Computed values

At the LDA on r²SCAN+rVV10 geometries level, a freestanding (100)-oriented brookite (Pbca) TiO2 film 6 cation layers thick (indexing cell 9.2 Å × 5.4 Å × 5.1 Å, H2O uptake of 4 per 28 Å² per side) (remark: not checked against measurements; these methods wrongly put other TiO2 phases below rutile) shows an excess energy over bulk rutile (space group P42/mnm) and isolated H2O at 0 K of -545.2 meV per cation and a bulk transformation energy from rutile (P42/mnm) to the polymorph from which the slab was cut of -31.7 meV per cation.